| compound | symmetry | theory | enthalpy of formation [eV atom⁻¹] | observed |
|---|---|---|---|---|
| tungsten ditelluride | P-6m2 | rev-vdW-DF2 | 0.0 | WTe2 (Pmn21): formation enthalpy = -38 kJ/mol (single crystal, 298.15 K, fluorine combustion calorimetry) |